With HSE06 ΔSCF on r2SCAN+rVV10 geometries, we obtain for a Hf atom (in C9H17HfN2; bonded to 2 N and 5 C, and to 3 O of the surface) of the adsorbed product of the step HfCp(NMe2)3 → Hf(C5H5)(NMe2)2* + NMe2* on pristine monoclinic HfO2(-111) (coverage 0.76 × 10¹⁴ cm⁻²) (remark: not checked against measurements; the product may have lower forms; less sure for a transition metal in a compound) a Hf 4f7/2 core-level shift relative to Hf bonded to 3 N and 5 C in gas-phase HfCp(NMe2)3 of 1.22 eV.
Calculations on a Hf atom (in Cl3Hf; bonded to 3 Cl, and to O of the surface) of the adsorbed product of the step O-H* + HfCl4 → O-HfCl3* + HCl on amorphous SiO2 after drying, with 1.4 free OH/nm² and exposed, strained Si centers (coverage 0.69 × 10¹⁴ cm⁻²) with PBEsol ΔSCF on r2SCAN+rVV10 geometries (remark: not checked against measurements; one small patch, and a learned potential made the glass; the surface is metastable, as it has a lower form; the product may have lower forms; less sure for a transition metal in a compound) yield a ΔBE(Hf 4f7/2) vs. gas-phase HfCl4 (reference Hf bonded to 4 Cl) of -0.94 eV.